First-principles data

compound	symmetry	system	method	remark	energy of formation [eV]
In2PAs	P-4m2	neutral In interstitial, 32-atom cell, from the pure elements	PBE	-	2.75
BaCuP	P6₃/mmc, no. 194	neutral copper-site vacancy (VCu), 24-atom cell, from the pure elements	LDA	-	0.87
In3Ga5Sb8	Pm	neutral Ga vacancy (site 3 of 5), 32-atom cell, from the pure elements	r2SCAN	doubtful: it includes the strain energy of another functional's geometry	2.56
L12 TaIr₃	-	neutral tantalum-site vacancy (VTa), 32-atom cell, Ir-rich	r2SCAN	-	2.33